{"formula": "a free-standing (101) film of 8 cation layers cut from polar orthorhombic (Pca21) ZrO2", "case": "polar axis c, in-plane lattice relaxed, with areas as cut, with 1 × (OH⁻ added on the positive face and H⁺ added on the negative face) per 37 Å² cell", "xc": "r2SCAN+rVV10", "remark": "not checked against measurements; rough, as the bare film leaves this phase", "E(products) − E(reactants) per pair of charges put on the faces when the bare slab takes up H2O [eV]": -2.570}